Calculated properties

Calculations on monoclinic PdCo4 in C2/m, #12 with EAM (force field) yield a mean atomic volume of 12.0 Å³/atom. Calculations on Cs2KRhH6 in Fm-3m with DFT-HSE06 yield a mean atomic volume of 17.5 Å³/atom. Calculations on hexagonal NiScGe in P-62m, #189 with SevenNet-0 (machine-learned potential) (remark: without LO-TO splitting) yield a highest Γ-point phonon frequency of 233 cm⁻¹. With TM, we obtain for trigonal La2CN2O2 in P-3m1, #164 an E_f of -2.19 eV per atom. Calculations on tetragonal YSi2NbO8 in I-4m2, #119 with DFT-r2SCAN yield an E_f of -3.16 eV per atom. With DFT-PBEsol, we obtain for tetragonal SrHN in I4mm, #107 a wavenumber of the lowest-lying optical phonon at the Brillouin zone centre (negative if imaginary) of 211.0 cm⁻¹, a mean high-frequency relative permittivity of 4.709 and a polarization-averaged long-wavelength refractive index of 2.170. Calculations on trigonal Al3AsSb2 in P3m1, #156 with DFT-PBEsol yield a calculated smallest direct gap of 0.416 eV. Calculations on tetragonal MoVN in P4/nmm, #129 (using the NbMoN cell parameters) with DFT-HSE06 yield an electronic DOS in a window of about ±0.2 eV centered on the Fermi energy of 0.420 states/eV per atom.